Computed values

Formula  Symmetry  Case  Theory  Remark  Result
SiH3N(CH3)2 adsorbed on F-precovered (16.3 nm⁻²) Si-terminated NbSi2(10-12)  -  simulation cell of 1.53 nm² in the surface plane  RPBE//rev-vdW-DF2  the same calculation in rev-vdW-DF2 missed its lab check on clean surfaces; the surface itself rearranges; it may split as it lands; the layer has a lower arrangement that the search missed; may include a further rebuilding of the surface  adsorption energy (negative values indicate binding) 0.08 eV
(2×1)-O on Mo(110), 0.5 ML, threefold hollow adsorption  -  band of the in-plane vibration of H bonded to three Mo (mixed with the up-and-down vibration of H bonded to three Mo; the higher in wavenumber of 2 such; 2 modes per cell) at the reacting site after the step H2 → H* + H* (H2 dissociates at a bond to H), lateral cell size 1.1 nm²  PBEsol  such values missed their lab check in r2SCAN+rVV10; the product may have lower forms  mean harmonic wavenumber weighted by IR intensity 850 cm-1
ordered Hf0.5Zr0.5O2  Pc  complex formed by an oxygen vacancy and silicon on the hafnium site (V(O)–Si(Hf)), polar orthorhombic phase, Hf and Zr in alternate (001) planes, charge -1, spin 1/2, on the O site with 2 Hf and 1 Zr at a mean 2.11 Å, about C1 symmetry, nucleus: O with 1 Hf at 2.02 Å and 2 Zr at 2.03 to 2.10 Å, 3.1 Å from the atom with the most spin  r2SCAN on HSE06 geometries  -  quadrupolar coupling constant χ of oxygen-17 -0.97 MHz; Voronoi atomic spin population ρ 0.022 electrons
reaction Al(CH3CH(CH2)CH3)(acac)* → Al(acac)* + CH3CH(CH2)CH3* on Al-terminated Ni2Al3(10-11)  -  acac: acetylacetonate  rev-vdW-DF2  this method missed its lab check  activation energy (Ea) relative to the adsorbed reactant state 1.14 eV
amorphous In-Zn oxide (In:Zn = 1:5)  -  Zn atom (bonded to 4 O at 1.95 to 2.04 Å), defect-free, quenched sample 3  HSE06 on r2SCAN geometries  such values missed their lab check; a learned potential made the glass  ⁶⁷Zn quadrupolar coupling constant C_Q 16.3 MHz
lone Mn ad-atom on Fe(100)  -  -  RPBE  functionals disagree on its spin  nearest-neighbor Fe distance at the saddle point of the minimum-barrier hop 2.27 angstrom; height above the topmost atom of the clean surface at the saddle point of the lowest-barrier hop 1.23 angstrom; Bader charge in the transition state (TS) of the easiest hop 0.25 e; adatom spin moment magnitude (Hirshfeld) at the lowest-barrier hopping saddle point 4.06 Bohr magnetons
perovskite SrZrO3:N,F (1 N_O + 1 F_O per 8 f.u.)  -  lowest-energy config. found, stress σ = 0, s.g. P1  r2SCAN+rVV10  not checked against measurements  O contribution to the conduction band minimum 0.06
a-HfO2 with 6.7 F/nm²  -  ligand transfer F* + GaCl3 → Cl* + GaFCl2, which hands Cl to a top Hf atom (originally bonded to 5 F and 1 O), lateral cell area of 1.19 nm²  r2SCAN+rVV10  this method missed its lab check on barriers; a higher saddle may lie on the way; a lower path may exist; one patch of a glass that a learned potential made; the barrier may be largely the molecule's release from another site; the surface is metastable, as it has a lower form  ΔE‡ relative to the adsorbed state 0.67 eV; apparent activation barrier relative to the separated reactants -0.97 eV; reverse barrier from the adsorbed products 0.22 eV
Hf-site Zn near the a-HfO2/a-InGaZnO4 interface  -  8-coordinated site (all O) in amorphous HfO2, 0.5 Å away from interface 2  TASK  one site in one model; the glass itself may hold the carrier; involves a charge at which the stack's own anions bond to each other; not converged with the cell's size; the same calculation in HSE06 missed its lab check  defect level (0/-2) above EV of a-InGaZnO4 0.79 eV
amorphous multicomponent oxide with In, Ga and Zn cations in a mole ratio of 3:2:1  -  In atom (with a share of the trapped electrons; neighbours O at 2.15, 2.25, 2.37 and 2.55 Å; nearest metal In at 3.16 Å; 2.63 Å from the defect) at interstitial H (charge -1; as a hydroxyl; nearest metals In at 2.6 Å, Ga at 2.6 Å, In at 2.6 Å, In at 2.6 Å and Ga at 2.9 Å)  r2SCAN ΔSCF  not checked against measurements; a learned potential made the glass; it may ionize in a larger cell; metals trap two of the electrons, and in HSE06 such forms are almost never as stable as charge +1; without the cell's charged background, about 0.2 eV higher per unit of positive charge  In 3d chemical shift in binding energy, referenced to the average of all In sites in the defect-free film -0.70 eV
tetragonal Al3Os2  I4/mmm  -  RPBE on rescaled r2SCAN geometries  not checked against measurements  area-normalized bulk ballistic conductance G_bal/A along [1-1-1] at 300 K 0.299 ×10¹⁵ S/m²
reaction Ni(EtCp)2* → Ni(EtCp)* + (EtCp)* on Ni/Si-terminated NiSi(111) precovered with 1.3 (EtCp) per nm²  -  simulation cell of 1.54 nm² in the surface plane  RPBE//rev-vdW-DF2  this method puts whole depositions too far uphill  reaction energy for separately adsorbed reactants and products -1.73 eV
hydroxylated monoclinic ZrO2(-111) surface (4.5 bridging OH/nm²)  -  N atom (bonded to H and 2 C) of intact adsorbed imidazole, 0.75 nm⁻² coverage  r2SCAN ΔSCF on r2SCAN+rVV10 geometries  not checked against measurements  core-level N 1s binding-energy shift (relative to N bonded to H and 2 C in gaseous imidazole) -0.17 eV; initial-state part of the N 1s shift (relative to N bonded to H and 2 C in gaseous imidazole) 0.99 eV; final-state (screening) part of the N 1s shift (relative to N bonded to H and 2 C in gaseous imidazole) -1.16 eV
zinc-blende InP  F-43m  complex formed by silicon on the indium site and carbon on the phosphorus site (Si(In)–C(P)), charge state 0, C_3v symmetry  RPBE at r2SCAN's lattice  further local modes may be missing  Si–C bond length at the defect (64-site supercell, single k-point) 1.898 angstrom
Ti(OH)3Br + H2O → Ti(OH)4 + HBr (gas-phase protonolysis)  -  -  PW6B95-D3(BJ)//ωB97X-D3(BJ)  the same calculation in ωB97M-V missed its lab check on transition metals' reaction enthalpies  ΔrH(298 K) 34.8 kJ/mol
amorphous InGaZnO4 cooled from the melt at 3 K/ps  -  mean spectrum of 8 random O atoms, defect-free quenched configuration #8, spectral broadening 1 eV, measured ZnO peak used as the energy calibration standard  r2SCAN with a full core hole  not checked against measurements; a learned potential made the glass  O K-edge peak absorption cross section (single peak) 0.97 Mb
SiH3(NMe2) adsorbed on amorphous Si3N4 with 4.3 F and 4.3 NH per nm²  -  coverage 0.86 per nm², intact  rev-vdW-DF2//r2SCAN+rVV10  not checked against measurements; one small patch, and a learned potential made the glass; the surface is metastable, as it has a lower form  E_ads (negative for stable adsorption) -0.64 eV
hexagonal La2O3  -  complex formed by the oxygen self-interstitial and yttrium on the lanthanum site (O(i)–Y(La)), q = -1, S = 1/2, approximate Cs symmetry  HSE06  this charge is never the stable one  net spin magnetization summed over all La sites -0.02 electrons; net spin magnetization summed over all O sites 1.01 electrons; net spin magnetization summed over all Y sites 0.00 electrons
glassy TeO2  -  reaction Te-O + NH3 → Te-NH2 + H-O of one molecule with one Te-O bond, pre-reaction complex at a representative 2.03 Å Te–O bond, attacked Te coordinated by 4 O, leaving O by 2 Te at 123° to that bond  r2SCAN+rVV10  a learned potential made the glass; other bonds change too  Bader charge on the attacked Te atom 2.41 e; Bader charge of the leaving oxygen -1.17 e; Bader charge of the nitrogen from the molecule -1.29 e; Bader charge on the transferred H atom 0.46 e
quartz (SiO2)  P3221  complex formed by the oxygen self-interstitial and phosphorus on the silicon site (O(i)–P(Si)), μ_tot(q = +1) = 0 μB, μ_tot(q = 0) = 1 μB, q = 0 in a metastable atomic configuration  HSE06  a lower electronic state was found; such values missed their lab check  structural relaxation energy of the q = +1 state from the atomic positions of the q = 0 state 3.65 eV
gas-phase protolysis RhCp(CO)2 + CH3CH2OH → Rh(CH3CH2O)(CO)2 + CpH  -  -  transition-state theory with Eckart tunneling on ωB97M-V//ωB97X-D3(BJ)  this method missed its lab check on rates  log₁₀ of the second-order rate constant (cm³ molecule⁻¹ s⁻¹) in the infinite-pressure limit at 100 °C -30.6; log₁₀ of the second-order rate constant (cm³ molecule⁻¹ s⁻¹) in the infinite-pressure limit at 200 °C -27.1; log₁₀ of the second-order rate constant (cm³ molecule⁻¹ s⁻¹) in the infinite-pressure limit at 300 °C -25.0; log₁₀ of the second-order rate constant (cm³ molecule⁻¹ s⁻¹) in the infinite-pressure limit at 400 °C -23.5
the reaction Si3H8* → SiH3SiH2* + SiH3* on Si-terminated CoSi2(111) precovered with 9.0 Cl per nm²  -  1.12 nm² cell  r2SCAN+rVV10//rev-vdW-DF2  the same calculation in rev-vdW-DF2 missed its lab check on clean surfaces' barriers; the surface itself rearranges; may include a further rebuilding of the surface; only an estimate, as no saddle converged; it binds differently on the clean surface  change in transition-state energy from the clean surface, with both energies relative to the gas 2.21 eV
tetragonal (P42/nmc) ZrO2 with Ga on 6.25% of the cation sites and compensating vacancies on 1.56% of the O sites  -  clamped to the polar phase's (001) plane at -3% biaxial strain, in its own lowest orientation, one quasi-random Zr30Ga2O63 cell  PBEsol  the same calculation in r2SCAN+rVV10 missed its lab check  film energy relative to the polar orthorhombic phase (Pca2_1) film -38.6 meV per formula unit
α-Ge  -  indium-vacancy complex (V(Ge)–In(Ge)), at the measured lattice, charge -2, spin 1/2, about C2h symmetry, nucleus: Ge with 4 Ge at 2.44 to 2.46 Å, 2.46 Å from the atom with the most spin, mean of 4 alike  PBEsol on HSE06 geometries  probably depends on the cell's size; sensitive to the k-mesh  Voronoi atomic spin population ρ 0.021 electrons